DFT results

[DFT-r2SCAN] AsI3 in P-31m, sheet, 4 layers: conduction band minimum below the vacuum level = 4.07 eV
[DFT-PBEsol] Al2PAs in P3m1, (11-20) surface, 5.9 Å film: conduction band minimum below the vacuum level = 4.55 eV
[r2SCAN+rVV10] Mg4PBr5 in No. 189, (10-10) surface plane, 13.6 Å film: conduction band minimum below the vacuum level = 2.94 eV
[HSE06@PBE] SnGeSeTe in No. 160, (11-20) surface plane, 8.5 Å film: conduction band minimum below the vacuum level = 3.85 eV
[DFT-r2SCAN] Si in C2/m, (001) surface, 17.3 Å film, hydrogen-capped: conduction band minimum below the vacuum level = 4.05 eV
[DFT-PBEsol] scheelite HfGeO4, (001) surface plane, 7.9 Å film: conduction band minimum below the vacuum level = 4.04 eV
[DFT-r2SCAN] H4SnN2F2 in No. 12, sheet, 2 layers: conduction band minimum below the vacuum level = 2.15 eV
[DFT (LDA)] AuBr in P42/ncm, sheet, 4 layers: conduction band minimum below the vacuum level = 4.04 eV
[PBE+D3(BJ)] Mo3S5Se in No. 8, sheet, 1 layer (remark: doubtful): conduction band minimum below the vacuum level = 4.17 eV
[PBE+D3(BJ)] BiBr3 in No. 12, sheet, 2 layers: conduction band minimum below the vacuum level = 4.23 eV
[HSE06@PBE] SrF2 in Pnma, (010) surface, 3.8 Å film: conduction band minimum below the vacuum level = 1.28 eV
[DFT-PBE] GeSc2Se2Te2 in Imm2, (100) surface, 8.6 Å film: conduction band minimum below the vacuum level = 4.08 eV
[PBE+D3(BJ)] 1T-HfSe2 in P-3m1, sheet, 4 layers: conduction band minimum below the vacuum level = 5.09 eV
[PW91] GeBiSbSe4 in No. 160, sheet, 1 layer (remark: doubtful): conduction band minimum below the vacuum level = 5.70 eV
[DFT-PBEsol] beta-NaS in No. 194, (11-20) surface plane, 8.9 Å film: conduction band minimum below the vacuum level = 2.60 eV
[DFT-PBEsol] matlockite-type BaFCl, (100) surface plane, 10.9 Å film: conduction band minimum below the vacuum level = 1.09 eV
[PBE+D3(BJ)] GaInS2 in No. 160, sheet, 3 layers (remark: doubtful): conduction band minimum below the vacuum level = 5.09 eV
[DFT-r2SCAN] hexagonal GeO2, (0001) surface plane, 7.5 Å film: conduction band minimum below the vacuum level = 5.14 eV
[DFT-r2SCAN] SiSn in P-6m2, (0001) surface, 13.9 Å film, hydrogen-capped: conduction band minimum below the vacuum level = 3.96 eV
[HSE06@PBE] Zn3MgO4 in No. 8, (010) surface plane, 4.9 Å film: conduction band minimum below the vacuum level = 3.62 eV
[DFT-r2SCAN] In3PAs2 in No. 119, (100) surface plane, 8.5 Å film: conduction band minimum below the vacuum level = 3.96 eV
[vdW-DF-cx] Ga2AsBi in R3m, (11-20) surface, 8.5 Å film: conduction band minimum below the vacuum level = 3.71 eV
[DFT-PBEsol] K3Rb2Cl5 in No. 12, (010) surface plane, 8.0 Å film: conduction band minimum below the vacuum level = 1.25 eV
[DFT-PBE] GaAlP2 in P3m1, (11-20) surface, 5.7 Å film: conduction band minimum below the vacuum level = 4.64 eV